Computed values

Compound; Space group; Functional; Spectral reflectance R(λ) at 450 nm [%]; Spectral reflectance R(λ) at 550 nm [%]; Spectral reflectance R(λ) at 633 nm [%]; Spectral reflectance R(λ) at 650 nm [%]
orthorhombic tin telluride (SnTe); Cmcm, No. 63; r²SCAN+rVV10; 68; 65; 64; 63
cubic Ta-Co-Ru-Ga compound TaCoRuGa; F-43m, No. 216; r2SCAN; 50; 47; 46; 47